| Compound | Symmetry | Functional | Remark | Result |
|---|---|---|---|---|
| Sr2HfZrO6 | I4/m | WC | - | harmonic mean of the directional hole effective masses 2.342 m_0 |
| radium thallium tantalum oxide (Ra2TlTaO6) | Fm-3m | HSE | doubtful | harmonic mean of the directional hole effective masses 0.687 m_0 |
| rubidium potassium silver antimonide (Rb3K2AgSb2) | R-3m | AM05 | doubtful | harmonic mean of the directional hole effective masses 0.960 m_0 |
| AuPS2 | Pm | MS-PBEl | doubtful | harmonic mean of the directional hole effective masses 0.881 m_0 |
| Sr4Sb2O | I4mm | MS2 | - | harmonic mean of the directional hole effective masses 0.316 m_0 |
| sodium lithium rhodium sulfide (NaLi2Rh3S6) | R-3 | SOGGA | - | harmonic mean of the directional hole effective masses 1.229 m_0; VRH shear modulus G 38.59 GPa; isotropic Young's modulus in the Voigt–Reuss–Hill (VRH) scheme 99.05 GPa; largest normal-mode wavenumber at the simulation cell's Brillouin-zone center 366.0 cm-1; E_mix (ref. LiRhS2 and NaRhS2, both P-3m1) 17.80 meV per atom; Poisson's ratio (Hill) 0.283 |
| Ag4Cd2SiGeS8 | Pm | GGA-PBEsol | - | harmonic mean of the directional hole effective masses 0.568 m_0; median of the energy distribution of optical transitions 5.136 eV; E_mix (ref. Ag2CdSiS4 and Ag2CdGeS4, both Pmn21) 0.488 meV per atom |
| Nb2Rh2InSb | I-42d | MGGAC | - | harmonic mean of the directional hole effective masses 0.297 m_0 |
| barium strontium magnesium hydride (BaSrMgH6) | P3m1 | TASK | - | harmonic mean of the directional hole effective masses 1.085 m_0; median of the energy distribution of optical transitions 8.024 eV |
| KLiSeO4 | Imm2 | HSE | doubtful | harmonic mean of the directional hole effective masses 2.320 m_0 |
| copper scandium indium oxide (Cu3ScIn2O6) | C2/m | LAK | doubtful | harmonic mean of the directional hole effective masses 4.466 m_0 |
| CsK3Sc2In2O8 | C2/m | GGA-PBEsol | - | harmonic mean of the directional hole effective masses 1.072 m_0; E_mix (ref. K2ScInO4 and Cs2ScInO4, both P2/m) 21.02 meV per atom |